First-principles data

At the ωB97M-V//ωB97X-D3(BJ) level, the gas-phase dissociation SiH2(SH)⁻ → SiH(SH)⁻ + H (remark: not checked against measurements) shows a dissociation energy at 0 K of 3.24 eV.
At the ωB97M-V//ωB97X-D3(BJ) level, anion dissociation (SnF(NH2)3⁻ → Sn(NH2)3⁻ + F, gas phase) (remark: not checked against measurements) shows a dissociation energy at 0 K of 3.54 eV.
According to ωB97M-V//ωB97X-D3(BJ), the gas-phase dissociation SiMe(OH)⁺ → Si(OH)⁺ + CH3 (remark: not checked against measurements) has a dissociation energy at 0 K of 1.48 eV.
At the ωB97M-V//ωB97X-D3(BJ) level, the gas-phase dissociation InMeI⁻ → InMe + I⁻ (remark: not checked against measurements) shows a dissociation energy at 0 K of 0.92 eV.
At the ωB97M-V//ωB97X-D3(BJ) level, the gas-phase dissociation CH2(SiH3)2⁺ → SiH3CH2SiH2⁺ (rearranged) + H (parent molecule: 1,3-disilapropane) (remark: not checked against measurements) shows a dissociation energy at 0 K of 0.51 eV.
At the ωB97M-V//ωB97X-D3(BJ) level, the gas-phase dissociation HfF(NMe2)3⁺ → HfF(NMe2)2 + NMe2⁺ (remark: not checked against measurements; a ground state's spin is unsure; the ion is taken intact, though it has a lower isomer) shows a dissociation energy at 0 K of 5.61 eV.
At the ωB97M-V//ωB97X-D3(BJ) level, the Cl⁻ + MoO2(OH) dissociation channel of isolated MoO2Cl(OH)⁻ (remark: not checked against measurements) shows a dissociation energy at 0 K of 2.82 eV.
According to ωB97M-V//ωB97X-D3(BJ), the gas-phase dissociation IrOBr4⁺ (rearranged) → IrBr4⁺ + O (remark: not checked against measurements) has a dissociation energy at 0 K of 2.62 eV.
At the ωB97M-V//ωB97X-D3(BJ) level, the gas-phase dissociation InMe2(acac)⁻ → InMe2 + acac⁻ (acac: acetylacetonato) (remark: not checked against measurements) shows a dissociation energy at 0 K of 1.58 eV.
According to ωB97M-V//ωB97X-D3(BJ), anion dissociation (SF2⁻ → SF⁻ + F, gas phase) (remark: not checked against measurements) has a dissociation energy at 0 K of 3.08 eV.
According to ωB97M-V//ωB97X-D3(BJ), the gas-phase dissociation GeH2(NMe2)⁻ → GeH2 + NMe2⁻ (remark: not checked against measurements) has a dissociation energy at 0 K of 3.09 eV.
At the ωB97M-V//ωB97X-D3(BJ) level, the O⁻ + PCl dissociation channel of isolated POCl⁻ (remark: not checked against measurements) shows a dissociation energy at 0 K of 6.43 eV.
At the ωB97M-V//ωB97X-D3(BJ) level, the gas-phase dissociation GeBrI⁻ → GeBr + I⁻ (remark: not checked against measurements) shows a dissociation energy at 0 K of 1.46 eV.
According to ωB97M-V//ωB97X-D3(BJ), the gas-phase dissociation YMe2(OH)⁺ → YMe(OH)⁺ + CH3 (remark: not checked against measurements) has a dissociation energy at 0 K of 0.72 eV.
According to ωB97M-V//ωB97X-D3(BJ), the gas-phase dissociation RhF5⁺ → RhF4⁺ + F (remark: not checked against measurements; a ground state's spin is unsure) has a dissociation energy at 0 K of 0.76 eV.
At the ωB97M-V//ωB97X-D3(BJ) level, the gas-phase dissociation Hf(CH2tBu)Cl3⁻ → Hf(CH2tBu)Cl2⁻ + Cl (remark: not checked against measurements) shows a dissociation energy at 0 K of 5.16 eV.
At the ωB97M-V//ωB97X-D3(BJ) level, gas-phase cleavage of the Br⁺–H bond in HBr⁺ to give Br⁺ and H (remark: not checked against measurements) shows a dissociation energy at 0 K of 3.87 eV.
According to ωB97M-V//ωB97X-D3(BJ), the loss of neutral Zn from gas-phase Zn(SiH3)⁺ to give SiH3⁺ (remark: not checked against measurements) has a dissociation energy at 0 K of 1.80 eV.
According to ωB97M-V//ωB97X-D3(BJ), the gas-phase dissociation WCl5(NCMe)⁻ → WCl5⁻ + MeCN (NCMe: acetonitrile) (remark: not checked against measurements; far from the other functionals) has a dissociation energy at 0 K of 0.45 eV.
According to ωB97M-V//ωB97X-D3(BJ), the gas-phase dissociation ZnCl2(NCMe)⁺ → ZnCl(NCMe) + Cl⁺ (NCMe: acetonitrile) (remark: not checked against measurements) has a dissociation energy at 0 K of 8.01 eV.
According to ωB97M-V//ωB97X-D3(BJ), anion dissociation (RuO2(OH)⁻ → RuO(OH)⁻ + O, gas phase) (remark: not checked against measurements; a ground state's spin is unsure) has a dissociation energy at 0 K of 5.74 eV.
According to ωB97M-V//ωB97X-D3(BJ), the gas-phase dissociation GeCl2(NH2)⁻ → GeCl2⁻ + NH2 (remark: not checked against measurements) has a dissociation energy at 0 K of 3.29 eV.
According to ωB97M-V//ωB97X-D3(BJ), the gas-phase dissociation MoCl4I⁺ → MoCl3I + Cl⁺ (remark: not checked against measurements; unsure, as CCSD(T) disagrees; a ground state's spin is unsure) has a dissociation energy at 0 K of 5.49 eV.
At the ωB97M-V//ωB97X-D3(BJ) level, the Cl⁻ + Cu(NH3) dissociation channel of isolated CuCl(NH3)⁻ (remark: not checked against measurements) shows a dissociation energy at 0 K of 1.63 eV.
At the ωB97M-V//ωB97X-D3(BJ) level, the reaction SeI3⁺(g) → SeI2(g) + I⁺(g) (remark: not checked against measurements) shows a dissociation energy at 0 K of 2.96 eV.
At the ωB97M-V//ωB97X-D3(BJ) level, anion dissociation (CrOF2⁻ → CrOF⁻ + F, gas phase) (remark: not checked against measurements) shows a dissociation energy at 0 K of 5.74 eV.
At the ωB97M-V//ωB97X-D3(BJ) level, the Cl⁻ + GeHCl dissociation channel of isolated GeHCl2⁻ (remark: not checked against measurements) shows a dissociation energy at 0 K of 1.99 eV.
At the ωB97M-V//ωB97X-D3(BJ) level, the reaction RhFCl2⁺(g) → RhCl2(g) + F⁺(g) (remark: not checked against measurements; a ground state's spin is unsure) shows a dissociation energy at 0 K of 9.51 eV.
According to ωB97M-V//ωB97X-D3(BJ), the gas-phase dissociation SiMe2(nBu)⁺ → SiMe2 + nBu⁺ (rearranged) (remark: not checked against measurements) has a dissociation energy at 0 K of 3.78 eV.
At the ωB97M-V//ωB97X-D3(BJ) level, the gas-phase dissociation TaCl4(OPh)⁻ → TaCl4 + OPh⁻ (remark: not checked against measurements) shows a dissociation energy at 0 K of 3.37 eV.
According to ωB97M-V//ωB97X-D3(BJ), the gas-phase dissociation ScHEt2⁻ (rearranged) → ScHEt + C2H5⁻ (remark: not checked against measurements) has a dissociation energy at 0 K of 3.46 eV.
At the ωB97M-V//ωB97X-D3(BJ) level, the gas-phase dissociation InEtCl2⁺ → InEtCl + Cl⁺ (remark: not checked against measurements) shows a dissociation energy at 0 K of 7.60 eV.